Simulation summary

r²SCAN+rVV10 predicts that the reaction Ru(tmm)(CO)3 → C7H5O3Ru* + H* (by C-H scission; Ru(tmm)(CO)3 = tricarbonyl(trimethylenemethane)ruthenium) at a full inhibitor layer of bis(dimethylamino)dimethylsilane (bound by SiMe2(NMe2)2 → SiC6H17N2* + ½ H2; 2.0 per nm²) on Mo (110), bare (1.54 nm² cell) (remark: an unconfirmed saddle; the inhibitors move aside, over an unknown barrier) has a Bader charge of the reacting C atom at the transition state of -0.59 e and a Bader charge of the reacting H atom at the transition state of -0.15 e.

r²SCAN+rVV10 predicts that the reaction [CH2O3S]H* + RuO4 → [CH2O3S]ORuO2(OH)* at a full inhibitor layer of methanesulfonic acid (bound by MeSO3H → CH3SO3* + ½ H2; 5.7 per nm²) on Ru (0001), bare (1.57 nm² cell) has a Bader charge of the reacting C atom at the transition state of -0.26 e and a Bader charge of the reacting H atom at the transition state of 0.61 e.